Simulation summary

formula & space group & system & theory & volume [Å³ per atom] \\
\hline
MnPdSeS3 & Cm, monoclinic & +1.6% [010] uniaxial strain & r2SCAN+rVV10 & 19.0 \\